DFT results

r2SCAN run on tetragonal AgIn5Te8 in P-42m, As at the Te position (As_Te) (next to 3 In), site fraction 1/16 finished: cell parameter a = 6.201 angstrom, lattice constant c = 12.86 angstrom, average distance from the dopant site to its 3 nearest neighbors = 2.625 angstrom, relative change in volume per atom = -1.929 %